{"formula": "BaMg5", "sg": "#191", "xc": "a learned potential, on slabs that it relaxed and DFT didn't", "mean surface energy of the equilibrium shape, from slabs that a learned potential relaxed and DFT didn't [J/m²]": 0.71, "share of the equilibrium shape on its main form of face, from slabs that a learned potential relaxed and DFT didn't [%]": 33, "flatness of the equilibrium shape, from slabs that a learned potential relaxed and DFT didn't": 1, "elongation of the equilibrium shape, from slabs that a learned potential relaxed and DFT didn't": 1.1, "sphericity of the equilibrium shape, from slabs that a learned potential relaxed and DFT didn't": 0.97}